Calculated properties

cubic germanium monosulfide in #225 / DFT-r2SCAN / density: 4.449 g/cm³ / avg. NN distance r_NN: 2.693 angstrom / lattice constant a: 5.386 angstrom / ⟨d_NN⟩ (S site, 6-fold coordination): 2.693 angstrom; vs measured: GeS (amorphous): density 3.31 g/cm³ (freshly precipitated powder)
HfZrB2 in #123 / DFT-r2SCAN / density: 8.393 g/cm³ / avg. NN distance r_NN: 2.433 angstrom / lattice constant a: 3.440 angstrom / cell length c: 4.869 angstrom / ⟨d_NN⟩ (B site, 6-fold coordination): 2.433 angstrom
MnGeSe4 in #10, spins alternating (100) planes / rev-vdW-DF2 / density: 5.684 g/cm³ / avg. NN distance r_NN: 2.478 angstrom
Co4Cu5 in #139 / DFT-PBEsol / density: 9.335 g/cm³ / avg. NN distance r_NN: 2.422 angstrom / lattice constant a: 7.527 angstrom / cell length c: 3.476 angstrom / ⟨d_NN⟩ (Cu site, 12-fold coordination): 2.509 angstrom
Na2AuCuSe2 in C2/m / DFT-PBEsol / density: 5.146 g/cm³ / avg. NN distance r_NN: 2.519 angstrom / lattice constant a: 13.86 angstrom / unit-cell parameter b: 4.270 angstrom / cell length c: 5.064 angstrom / β (conventional cell): 90.08 deg
Sn2Hg2Se3Te in #160 / DFT-PBEsol / density: 6.822 g/cm³ / avg. NN distance r_NN: 2.774 angstrom / lattice constant a: 4.816 angstrom / cell length c: 36.46 angstrom / ⟨d_NN⟩ (Sn site, 4-fold coordination): 2.773 angstrom
Sc8TeSe3 in #107 / DFT-r2SCAN / density: 4.314 g/cm³ / avg. NN distance r_NN: 2.769 angstrom / lattice constant a: 5.444 angstrom / cell length c: 18.81 angstrom / ⟨d_NN⟩ (Se site, 6-fold coordination): 2.841 angstrom
NbMo2Pt2Ge6 in Cm / DFT-r2SCAN / density: 10.54 g/cm³ / avg. NN distance r_NN: 2.591 angstrom / lattice constant a: 9.169 angstrom / unit-cell parameter b: 3.427 angstrom / cell length c: 11.51 angstrom / β (conventional cell): 104.7 deg